Computed values

Within MACE-MPA-0 (machine-learned potential), Ta$_2$LiNaO$_6$ (R3) ([1$\bar{1}$00] axis strained by +3%, remaining dimensions unchanged) is found to have an energy relative to the unstrained cell of 5.869 meV/atom and a uniaxial stress, positive in tension of 5.069 GPa.
FeB-type TiSi (Pnma) (-1% [100] uniaxial strain) was studied in MACE-MPA-0 (machine-learned potential), where its energy relative to the unstrained cell equals 0.613 meV/atom and its uniaxial stress, positive in tension equals -1.370 GPa.
Within DFT-PBEsol, In$_3$As$_2$Sb (P3m1) (+1.5% [11$\bar{2}$0] uniaxial strain) is found to have an energy relative to the unstrained cell of 1.046 meV/atom and a uniaxial stress, positive in tension of 0.849 GPa.
CdCaLi$_4$Ge$_2$ (R$\bar{3}$m) (biaxially strained by -1% in the (0001) plane) was studied in SevenNet-0 (machine-learned potential), where its energy relative to the unstrained cell equals 0.820 meV/atom and its mean in-plane stress, positive in tension equals -0.713 GPa.